| compound | symmetry | system | theory | result |
|---|---|---|---|---|
| BaLaFe2ON3 | C2/m | - | DFT (r2SCAN) | V/N 15.0 Å³ per atom |
| Na2MoCl4 | P4/mmm, tetragonal | - | r2SCAN+U+rVV10 | theoretical density 2.78 g/cm³; E_hull (compound itself excluded from the hull) 139 meV atom⁻¹ |
| SrCaCu | P6_3mc, hexagonal | - | DFT (PBE) | formation energy 0.07 eV atom⁻¹ |
| Cs3Fe4F12 | Cm, monoclinic | - | r2SCAN+rVV10 | formation energy -2.68 eV atom⁻¹ |
| NaSmO2 | C2/c | - | hybrid DFT (HSE06) | V/N 14.7 Å³ per atom |
| LiBC2O6 | C2 | - | PBE0 | calculated E_g (direct) 8.90 eV; theoretical density 2.09 g/cm³; E_hull (compound itself excluded from the hull) 9 meV atom⁻¹ |
| Mg2ScRuO6 | P1 | - | DFT (r2SCAN) | formation energy -2.52 eV atom⁻¹ |
| K2NaNi3O6 | P2/m, monoclinic | - | r2SCAN+U | theoretical density 3.94 g/cm³; E_hull (compound itself excluded from the hull) 76 meV atom⁻¹ |
| CuGaI4 | I-4, tetragonal | - | r2SCAN+rVV10 | formation energy -0.45 eV atom⁻¹ |
| Cs2AgP | Cmcm | gap: HSE06, wavelength: 589, thickness: 500 | PBE with independent particles and HSE06's gap, where absorption reaches 1 per μm | optical absorption edge taken at α = 1 μm⁻¹ 1.94 eV |
| MoRe2Se4 | P-1, triclinic | - | DFT (r2SCAN) | K_0 51 GPa |
| LuAsO3 | P2_1/m, monoclinic | - | hybrid DFT (HSE06) | calculated band gap 3.73 eV |